K2Zn2O3 (P21/c), interstitial Na
functional: the study of a defect (r2SCAN, against HSE06's band edges)
defect's formation energy in mid-gap, under the growth that favours it: 0.81 eV
interstitial's formation energy in mid-gap, from its element: 0.29 eV

TlI-type tin(II) sulfide, iron in an interstitial position
functional: the study of a defect (r2SCAN+rVV10, against HSE06's band edges)
defect's formation energy in mid-gap, under the growth that favours it: 1.32 eV
interstitial's formation energy in mid-gap, from its element: 1.26 eV

α-YDS, tellurium in an interstitial position
functional: the study of a defect (r2SCAN, against HSE06's band edges)
defect's formation energy in mid-gap, under the growth that favours it: 5.36 eV
interstitial's formation energy in mid-gap, from its element: 5.36 eV

Ag$_3$Cu$_3$P$_2$S$_8$ (P1), palladium at the silver position
functional: the study of a defect (r2SCAN, against HSE06's band edges)
defect's formation energy in mid-gap, under the growth that favours it: 1.03 eV

cubic indium sesquioxide, fluorine in an interstitial position
functional: the study of a defect (r2SCAN, against HSE06's band edges, with one trapped carrier's self-interaction removed)
defect's formation energy in mid-gap, under the growth that favours it: 2.16 eV
interstitial's formation energy in mid-gap, from its element: -0.67 eV

Cu$_3$Ga$_3$Te$_4$Se$_2$ (C2), tantalum at the copper position
functional: the study of a defect (r2SCAN+rVV10, against HSE06's band edges)
defect's formation energy in mid-gap, under the growth that favours it: 3.56 eV

Bi7Ta3O18 (C2/m), Hg on Bi's site
functional: the study of a defect (r2SCAN, against HSE06's band edges)
defect's formation energy in mid-gap, under the growth that favours it: 0.01 eV

Sn$_3$GeO$_5$ (P2$_1$), cobalt in an interstitial position
functional: the study of a defect (r2SCAN, against HSE06's band edges)
defect's formation energy in mid-gap, under the growth that favours it: 1.63 eV
interstitial's formation energy in mid-gap, from its element: 1.42 eV

BeZnSi$_2$As$_4$ (I-4), bismuth at the silicon position
functional: the study of a defect (r2SCAN, against HSE06's band edges)
defect's formation energy in mid-gap, under the growth that favours it: 1.39 eV
defect's formation energy in mid-gap on its cheapest site, under the growth that favours it: 1.39 eV

rock-salt lead sulphide, carbon in an interstitial position
functional: the study of a defect (r2SCAN+rVV10, against HSE06's band edges)
defect's formation energy in mid-gap, under the growth that favours it: 4.43 eV
interstitial's formation energy in mid-gap, from its element: 4.43 eV

C$_2$S$_2$F$_4$ (Pbca), arsenic at the sulfur position
functional: the study of a defect (r2SCAN+rVV10, against HSE06's band edges)
defect's formation energy in mid-gap, under the growth that favours it: 2.94 eV
defect's formation energy in mid-gap on its cheapest site, under the growth that favours it: 2.94 eV

barium strontium oxide (BaSr$_3$O$_4$) (Pm-3m), rubidium at the strontium position
functional: the study of a defect (r2SCAN, against HSE06's band edges, with one trapped carrier's self-interaction removed)
defect's formation energy in mid-gap, under the growth that favours it: -0.87 eV
defect's formation energy in mid-gap on its cheapest site, under the growth that favours it: -0.87 eV

Sb$_8$Se$_9$S$_3$ (P-1), platinum at the antimony position
functional: the study of a defect (r2SCAN+rVV10, against HSE06's band edges)
defect's formation energy in mid-gap, under the growth that favours it: 1.08 eV

copper zinc aluminum telluride (CuZn$_2$AlTe$_4$) (I-42m), magnesium at the aluminum position
functional: the study of a defect (r2SCAN, against HSE06's band edges)
defect's formation energy in mid-gap, under the growth that favours it: -0.11 eV

barium gallium fluoride (BaGaF$_5$) (P2$_1$2$_1$2$_1$), zinc at the gallium position
functional: the study of a defect (r2SCAN+rVV10, against HSE06's band edges, with one trapped carrier's self-interaction removed)
defect's formation energy in mid-gap, under the growth that favours it: -0.91 eV

Ba$_3$ScBi$_3$ intermetallic (Cmce), zinc at the scandium position
functional: the study of a defect (r2SCAN+rVV10, against HSE06's band edges, with one trapped carrier's self-interaction removed)
defect's formation energy in mid-gap, under the growth that favours it: 0.41 eV
defect's formation energy in mid-gap on its cheapest site, under the growth that favours it: 0.41 eV

AgCuHgSiSe4 (I-4), interstitial Co
functional: the study of a defect (r2SCAN, against HSE06's band edges)
defect's formation energy in mid-gap, under the growth that favours it: 1.17 eV
interstitial's formation energy in mid-gap, from its element: 0.85 eV

AgCuGa2O4 (P-6m2), interstitial Ga
functional: the study of a defect (r2SCAN, against HSE06's band edges)
defect's formation energy in mid-gap, under the growth that favours it: 4.91 eV
interstitial's formation energy in mid-gap, from its element: 1.86 eV

magnesia (MgO), palladium at the magnesium position
functional: the study of a defect (r2SCAN, against HSE06's band edges)
defect's formation energy in mid-gap, under the growth that favours it: 1.43 eV

4H-gallium(II) selenide, cadmium at the gallium position
functional: the study of a defect (r2SCAN+rVV10, against HSE06's band edges)
defect's formation energy in mid-gap, under the growth that favours it: 0.38 eV

zinc indium tin antimonide (ZnIn$_2$SnSb$_4$) (I-42m), sodium in an interstitial position
functional: the study of a defect (r2SCAN, against HSE06's band edges)
defect's formation energy in mid-gap, under the growth that favours it: 0.39 eV
interstitial's formation energy in mid-gap, from its element: -0.48 eV

cesium indium antimonide (Cs$_2$In$_2$Sb$_3$) (P2$_1$/c), oxygen in an interstitial position
functional: the study of a defect (r2SCAN+rVV10, against HSE06's band edges)
defect's formation energy in mid-gap, under the growth that favours it: 0.58 eV
interstitial's formation energy in mid-gap, from its element: -2.24 eV

LaMo$_2$SbO$_9$ (C2/c), tin at the antimony position
functional: the study of a defect (r2SCAN, against HSE06's band edges)
defect's formation energy in mid-gap, under the growth that favours it: 1.34 eV

calcium gallium oxide (Ca$_2$Ga$_2$O$_5$) (Ima2), mercury at the gallium position
functional: the study of a defect (r2SCAN, against HSE06's band edges, with one trapped carrier's self-interaction removed)
defect's formation energy in mid-gap, under the growth that favours it: 1.36 eV
defect's formation energy in mid-gap on its cheapest site, under the growth that favours it: 1.36 eV